First-principles data

DD-r²SCAN gives the In-Pt pair (In_Si–Pt_Si) in silicon (net spin moment: 0 μB for charge +1, 1 μB for charge 0) a total mass-weighted distortion ΔQ (+1/0) of 2.85 amu^½ Å and a largest atomic displacement between the +1 and 0 charge states of 0.15 Å.